SnSi4C5 [I-4m2]; GFN1-xTB (tight binding); mean atomic volume: 11.7 Å^3/atom
intermetallic BaLu2Ti [#187], on the lattice of BaLu2Zr; DFT (PBEsol); D(E) averaged from about 0.2 eV below to about 0.2 eV above EF: 1.283 states/eV per atom; mean Fermi velocity ⟨vF⟩: 2.506 10⁵ m/s
lead antimonide Pb3Sb [#6]; DFT-LDA; mean atomic volume: 29.5 Å^3/atom
Ge2SSe [P4/mmm]; DFT (r2SCAN); compression modulus: 65 GPa
WVO4 [P21/c], +1.6% biaxial strain in the (010) plane; DFT (PBE); longest W bond length in the first coordination shell: 1.994 Å; lattice strain perpendicular to the (010) planes: -1.904 %
InNbC2 [P63mc], +2.4% biaxial strain in the (11-20) plane; PET-OMat-S (machine-learned potential); energy difference ΔE with respect to the unstrained lattice: 11.58 meV/atom; average of the two in-plane principal stresses (tension taken as positive): 4.898 GPa
NaLaZr2O6 [P4/mmm], at 4 GPa; DFT (r2SCAN); computed minimum direct band gap: 3.939 eV
Ba4ScSbTa2O12 [#123], -2% uniaxial strain along [110]; DFT (PBEsol); D(E) averaged from about 0.4 eV below to about 0.4 eV above EF: 0.138 states/eV per atom; energy difference ΔE with respect to the unstrained lattice: 5.209 meV/atom; uniaxial stress (tension positive): -5.978 GPa